First-principles data

r²SCAN+rVV10 run on C14H8AgN3O3 (P-1) finished: C–H nearest-neighbor distance = 1.08 Å, nearest-neighbour C–C distance = 1.22 Å, O–N nearest-neighbor distance = 1.24 Å, C–N nearest-neighbor distance = 1.33 Å, Ag–N nearest-neighbor distance = 2.18 Å